Simulation summary

When the (110) surface of Ta2SnO6 (C2/m) (14.1 Å film) is calculated with LDA, the E_vac − E_CBM is 3.3 eV.
When the (001) surface of scheelite-type ScVO4 (I41/a) (10.6 Å film) is calculated with r²SCAN+D3(BJ)-ATM, the E_vac − E_CBM is 5.3 eV.
We ran HSEsol on an ordered In0.25Al0.75As0.25Sb0.75(010) slab (Cm) (6.5 Å thick film) and found that its E_vac − E_CBM is 4.7 eV.
When a ScIn2N3(11-20) slab (P3m1) (7.0 Å thick film) is calculated with AM05, the E_vac − E_CBM is 3.4 eV.
We ran LDA on an InAsO4(110) slab (I41/amd) (9.7 Å thick film) and found that its E_vac − E_CBM is 6.2 eV.
When V_O⁰ in a sheet of CaOCl (calculated in a cell of 24 atoms) is calculated with HISS, the E_vac − E_CBM is 2.8 eV.
We ran TM on a GaAl2N3(100) slab (I-4m2) (4.7 Å thick film) and found that its E_vac − E_CBM is 3.8 eV.
When a neutral Sn-on-S antisite (next to 3 Sn) in a sheet of HfSn2S3Se3 (27-atom cell) is calculated with GGA-PBEsol (remark: doubtful), the E_vac − E_CBM is 5.3 eV.
We ran HSEsol on a sheet of Hf3TiSe8 (R-3m) (1 layer) and found that its E_vac − E_CBM is 5.1 eV.
We ran HSE on a Sr2In2O5(100) slab (C2/m) (19.2 Å thick film) and found that its E_vac − E_CBM is 2.0 eV.
We ran HSE on a BaTeI(010) slab (Immm) (6.5 Å thick film) and found that its E_vac − E_CBM is 2.8 eV.
We ran r²SCAN on a Tl2Se3(010) slab (C2/c) (6.3 Å thick film) and found that its E_vac − E_CBM is 3.6 eV.